First-principles data

HSE06 predicts that BaCa₃O₄ in Pm-3m, #221 has a density of 4.150 g/cm^3, a mean nearest-neighbour distance of 2.524 Å, a lattice parameter a of 5.049 Å and a ⟨d_NN⟩ (Ba site, 6-fold coordination) of 2.524 Å.